Calculated properties

Crystal  Symmetry  Case  Method  Classification margin from one-shot GW [eV]  Signed inversion gap at the G0W0 level (negative when bands are inverted) [eV]
Si2Se  Pmmn, #59  start: HSE06  G0W0@HSE06 with spin-orbit coupling  0.59  0.59